formula & symmetry & system & method & specific surface energy [J m-2] \\
\hline
B2 N1 P1 & R3m, rhombohedral & (11$\bar{2}$0) face, 7.3 Å film & MACE-MPA-0 (machine-learned potential) & 0.68 \\